formula, theory, remark, Em^SIA along [116̄] for Al [eV]
Al self-diffusion along the Σ19 (331)[1-10] symmetric tilt grain boundary in fcc Al, RPBE, the same calculation in r2SCAN missed its lab check; may depend on the cell's width, 0.50